Within DFT (LDA), the (110) surface of zinc-blende GaSb [F-43m] (13.0 Å film) (remark: doubtful: it includes the strain energy of another functional's geometry) is found to have a surface energy σ of 0.6 J/m².

KAg2SbTe4(100) surface [I-42m] (7.3 Å film) was studied in SevenNet-l3i5 (machine-learned potential), where its surface energy σ equals 0.1 J/m².

FeSi-type RhSn(001) surface (10.2 Å film) was studied in DFT-r2SCAN (remark: doubtful: it includes the strain energy of another functional's geometry), where its surface energy σ equals 1.0 J/m².

CV2(010) surface [Pbcn] (5.7 Å film) was studied in DFT-PBE, where its surface energy σ equals 3.3 J/m².

Within DFT-PBEsol, marcasite-type NiAs2(010) surface (14.4 Å film) is found to have a surface energy σ of 1.2 J/m².

PdNi(11-20) surface [R-3m] (6.6 Å film) was studied in DFT-PBEsol, where its surface energy σ equals 2.1 J/m².

CoCu2(11-20) surface [P-3m1] (6.2 Å film) was studied in DFT-PBEsol, where its surface energy σ equals 2.2 J/m².

HfO2(100) surface [P4_2/nmc] (14.4 Å film) was studied in WC (remark: doubtful: it includes the strain energy of another functional's geometry), where its surface energy σ equals 1.3 J/m².

The (010) surface of TaVO5 [P21/m] (5.6 Å film) was studied in vdW-DF2 (remark: doubtful: it includes the strain energy of another functional's geometry), where its surface energy σ equals 0.5 J/m².

Within DFT-PBE, Ba3Cd2Sb4(010) surface [C2/m] (4.9 Å film) is found to have a surface energy σ of 0.5 J/m².

Within DFT-PBE, alpha-AlH3(11-20) surface (9.0 Å film) is found to have a surface energy σ of 0.6 J/m².

MgZnTe2(11-20) surface [P3m1] (4.4 Å film) was studied in DFT-PBEsol, where its surface energy σ equals 0.3 J/m².

AlN(110) surface [F-43m] (7.8 Å film) was studied in DFT-PBEsol (remark: doubtful: it includes the strain energy of another functional's geometry), where its surface energy σ equals 2.5 J/m².

Within DFT-PBE, MgS(10-10) surface [P6_3mc] (3.5 Å film) is found to have a surface energy σ of 0.7 J/m².

Within WC, CuInSSe(11-20) surface [P3m1] (6.0 Å film) (remark: doubtful: it includes the strain energy of another functional's geometry) is found to have a surface energy σ of 0.4 J/m².

The (110) surface of Fe4Ni [I4/m] (13.5 Å film) was studied in EAM (force field), where its surface energy σ equals 1.8 J/m².